We ran r2SCAN on MnNi$_{5}$ [No. 12] and found that its maximum local magnetic moment is 3.52 Bohr magnetons, its J$_{s}$ is 1.24 T, its abs(P(E$_{F}$)) is 61 % and its lowest energy among non-FM spin configurations, referenced to FM is 45 meV per magnetic atom.
We ran r²SCAN+U+rVV10 on Ca2Mo3O8 [P-1] and found that its maximum local magnetic moment is 1.08 Bohr magnetons and its J$_{s}$ is 0.13 T.
We ran r²SCAN+U on scheelite LuCrO$_{4}$ and found that its maximum local magnetic moment is 0.81 Bohr magnetons, its J$_{s}$ is 0.00 T and its lowest energy among non-FM spin configurations, referenced to FM is -2 meV per magnetic atom.
We ran r2SCAN on Sc4AgIn3 [Im-3m] (remark: the magnetic order is undecided) and found that its maximum local magnetic moment is 0.17 Bohr magnetons, its J$_{s}$ is 0.00 T, its abs(P(E$_{F}$)) is 0.00 % and its lowest energy among non-FM spin configurations, referenced to FM is -2 meV per magnetic atom.
We ran r2SCAN on Fe$_{3}$Co$_{6}$NiGa$_{2}$ [No. 164] and found that its maximum local magnetic moment is 2.98 Bohr magnetons, its J$_{s}$ is 1.55 T, its abs(P(E$_{F}$)) is 27 % and its lowest energy among non-FM spin configurations, referenced to FM is 104 meV per magnetic atom.
We ran r²SCANh on La7InAl7TiO24 [P1] (remark: the magnetic order is undecided) and found that its maximum local magnetic moment is 0.69 Bohr magnetons, its J$_{s}$ is 0.03 T and its lowest energy among non-FM spin configurations, referenced to FM is 0.0 meV per magnetic atom.
We ran r2SCAN on CsGdCdS$_{3}$ [No. 63] and found that its maximum local magnetic moment is 6.97 Bohr magnetons, its J$_{s}$ is 0.00 T and its lowest energy among non-FM spin configurations, referenced to FM is -2 meV per magnetic atom.
When U$_{3}$Fe$_{2}$Si$_{7}$ [No. 65] is calculated with r2SCAN, the maximum local magnetic moment is 2.16 Bohr magnetons, the J$_{s}$ is 0.00 T and the abs(P(E$_{F}$)) is 0.00 %.
When ReMo₃Ti₄Cu₂₄Se₃₂ [I4̄2m, no. 121] is calculated with r2SCAN (remark: the magnetic order is undecided), the maximum local magnetic moment is 0.60 Bohr magnetons, the J$_{s}$ is 0.01 T, the abs(P(E$_{F}$)) is 51 % and the lowest energy among non-FM spin configurations, referenced to FM is 0.0 meV per magnetic atom.
We ran r2SCAN on V$_{7}$In [No. 139] and found that its maximum local magnetic moment is 1.63 Bohr magnetons, its J$_{s}$ is 0.00 T, its abs(P(E$_{F}$)) is 0.00 % and its lowest energy among non-FM spin configurations, referenced to FM is -67 meV per magnetic atom.
When NiGeO$_{3}$ [No. 148] is calculated with r2SCAN, the maximum local magnetic moment is 1.65 Bohr magnetons, the J$_{s}$ is 0.00 T and the lowest energy among non-FM spin configurations, referenced to FM is -4 meV per magnetic atom.
When Fe$_{2}$Co$_{3}$Si [No. 164] is calculated with r2SCAN, the maximum local magnetic moment is 3.11 Bohr magnetons, the J$_{s}$ is 1.89 T, the abs(P(E$_{F}$)) is 34 % and the lowest energy among non-FM spin configurations, referenced to FM is 108 meV per magnetic atom.